Calculated properties

When AlScGa2In4N8 (C2) is calculated with GFN1-xTB (tight binding), the volume is 13.6 Å³ per atom.
We ran PBE on ordered CdTe0.5Se0.5 (Cm) and found that its volume is 33.0 Å³ per atom.